DFT results

Q: What does PBEsol ΔSCF on r2SCAN+rVV10 geometries give for a C atom (in C2H4O; bonded to 3 H and C) of reacted MeCHO (turned into C3H7O (with CH3 from the slab, on Si)) on α-cristobalite SiO2(101) with 2.4 OSiMe3 and 2.4 OH per nm² (coverage 0.61 per nm²) (remark: not checked against measurements; one of several forms of this termination; other products may be lower)?
A: The core-level C 1s binding-energy shift (relative to C bonded to 3 H and C in gaseous MeCHO) is -1.57 eV.